Calculated properties

Within GAM, a (110) slab of Mg₃HfNi₄ in P4/mmm (film thickness 4.3 Å) is found to have an electronic DOS in a window of about ±0.2 eV centered on the Fermi energy of 0.658 states/eV per atom.
Within PBEsol, the (001) surface of Ca3CrN3 in Cmcm (5.0 Å film) is found to have a surface energy per unit area of 0.85 J/m^2.
Within rMS-RPBEl, a neutral Ga vacancy (site 5 of 5) in Ga5AlN6 in Pm (24-atom cell) is found to have a total spin magnetic moment of the cell of 3 μB and a largest single-site spin moment (m_max) of 0.529 μB.
Within HSE06, Mg2YPd4Al in R-3m is found to have a calculated energy band gap of 0.00 eV.
Within r2SCAN+rVV10, a (112̄0) slab of IrRh₂CoAl₄ in R3̄m (film thickness 4.2 Å) is found to have an electronic DOS in a window of about ±0.2 eV centered on the Fermi energy of 0.530 states/eV per atom, a spin polarisation in the vicinity of the Fermi level of -5.14 % and a largest single-site spin moment (m_max) of 1.714 μB.
Within PBEsol, Au substituting for Co in D019 WCo3 in P63/mmc (1 in 18) is found to have a substitutional energy of 1.47 eV.
A (010) slab of TiNi₅ in Cmmm (film thickness 5.3 Å) was studied in EAM (force field), where its surface energy per unit area equals 1.85 J/m^2.
Within PET-OMat-S (machine-learned potential), MoW₇N₈ in Imm2 is found to have a modulus of rigidity (Hill average) of 201.8 GPa, a Young's modulus (Voigt–Reuss–Hill average) of 512.9 GPa, an ω_max(Γ) of the simulation cell of 588.1 cm⁻¹, a mixing enthalpy with respect to P63/mmc MoN and P63/mmc WN of 6.789 meV/atom, a Poisson's ratio (Voigt–Reuss–Hill average) of 0.271 and a v_L (polycrystal) of 6.520 km/s.
LiMgH3 in R-3 was studied in HSE06, where its calculated energy band gap equals 4.98 eV.
Within r2SCAN+rVV10, the (010) surface of MnVSb2O8 in Cmmm (9.8 Å film) (remark: doubtful: it includes the strain energy of another functional's geometry) is found to have a surface energy per unit area of 0.92 J/m^2.
Within LDA, a (100) slab of CaMnNiP₂ in I4̄m2 (film thickness 3.8 Å) is found to have an electronic DOS in a window of about ±0.2 eV centered on the Fermi energy of 0.797 states/eV per atom, a spin polarisation in the vicinity of the Fermi level of -37.73 % and a largest single-site spin moment (m_max) of 2.218 μB.
Zn incorporated on the Ag sublattice in Mg₄RhAg in P4/mmm (site fraction 1/4) was studied in MS-PBEl (remark: doubtful: it includes the strain energy of another functional's geometry), where its substitutional energy equals 0.49 eV.
Within SG4, the (100) surface of InAlSe2 in I4/mcm (8.1 Å film) is found to have a work function φ of 4.90 eV.
A (101̄0) slab of ZrTiN₂ in P3̄m1 (film thickness 6.3 Å) was studied in PBEsol, where its work function φ equals 3.84 eV.
A (100) slab of TiV₂Mn in Immm (film thickness 7.3 Å) was studied in PBEsol, where its electronic DOS in a window of about ±0.2 eV centered on the Fermi energy equals 0.980 states/eV per atom, its spin polarisation in the vicinity of the Fermi level equals 13.09 % and its largest single-site spin moment (m_max) equals 3.122 μB.
A (110) slab of Ti₂GeO₆ in C2/c (film thickness 7.7 Å) was studied in SG4, where its calculated energy band gap equals 3.62 eV.
K₂RuBr₆ in C2/m was studied in PET-OMat-S (machine-learned potential), where its E_form equals -1.09 eV/atom.
AgSn2Sb3 in Cc was studied in HISS, where its electronic DOS in a window of about ±0.4 eV centered on the Fermi energy equals 0.052 states/eV per atom.
A (112̄0) slab of NaYTl₂Cl₆ in R3̄ (film thickness 15.0 Å) was studied in HSE06, where its calculated direct band gap equals 4.778 eV.
Within r2SCAN+SOC, a (0001) slab of Hf₃ZrIn₃ in P6₃/m (film thickness 12.5 Å) (remark: doubtful: it includes the strain energy of another functional's geometry) is found to have a surface energy per unit area of 1.34 J/m^2.
Within HSE03, a (110) slab of Ti₂Pd₂GaBi in I4̄2d (film thickness 8.6 Å) is found to have a calculated direct band gap of 0.272 eV.
Within r2SCAN+D3(BJ), Ga₈Se₅S₃ in P3m1 is found to have a lattice constant a of 3.690 angstrom and a cell parameter along the c axis of 31.78 angstrom.
Within LDA, a (110) slab of TiNiAl₂ in P4/mmm (film thickness 4.0 Å) is found to have a work function φ of 4.51 eV.
Within PBEsol, a neutral B interstitial in Sc3InHf2N6 in Pm (24-atom cell, from the pure elements) is found to have a formation energy E_f of 4.75 eV.
Within r2SCAN, a (112̄0) slab of BaCuTeO₆ in P312 (film thickness 7.7 Å) is found to have a calculated energy band gap of 0.00 eV.
Within MACE-MPA-0 (machine-learned potential), Zn substituting for Cu in Zr3NiCu2Al3 in P31m (1 in 6) is found to have a substitutional energy of 0.12 eV.
The (11-20) surface of GaAl3As3Sb in P3m1 (6.1 Å film) was studied in HISS (remark: doubtful: it includes the strain energy of another functional's geometry), where its surface energy per unit area equals 0.72 J/m^2.
BeHg₃S₄ in P4̄3m was studied in PBEsol, where its incompressibility equals 68 GPa.
Within PET-MAD-S 1.6+D3(BJ) (machine-learned potential), Bi₂Sb₄S₄Te₅ in Cm is found to have a min. optical phonon freq. at Γ (imag. as negative) of -50.21 cm⁻¹.
As incorporated on the P sublattice in Ag₂CuPSe₄ in I4̄ (site fraction 1/5) was studied in r2SCAN, where its substitutional energy equals 0.27 eV.
Ag incorporated on the Cr sublattice in L12 CrPt₃ in Pm3̄m (site fraction 1/8) was studied in PBEsol, where its electronic DOS in a window of about ±0.4 eV centered on the Fermi energy equals 1.085 states/eV per atom, its spin polarisation in the vicinity of the Fermi level equals 54.16 % and its largest single-site spin moment (m_max) equals 2.714 μB.
Within r2SCAN, Ag incorporated on the In sublattice in wolframite indium niobate (dopant: Ag, 25%) is found to have a largest single-site spin moment (m_max) of 0.785 μB.